DFT results

| formula | system | method | remark | initial-state Zn 1s binding energy relative to the average for zinc in the defect-free film [eV] | defect-induced initial-state shift in the Zn 1s binding energy of the same atom [eV] |
|---|---|---|---|---|---|
| InGaZnO₄ in a low-density amorphous state at 5.53 g/cm³ | Zn atom (bonded to 4 O; 3.64 Å from the defect) at an O vacancy (charge 0; the missing O was bonded to 3 In; nearest metals In at 1.8 Å, In at 2.3 Å, In at 2.3 Å, Ga at 3.6 Å and Zn at 3.6 Å) | r²SCAN | not checked against measurements; a learned potential made the glass; with the core hole its sign may differ | 0.24 | 0.01 |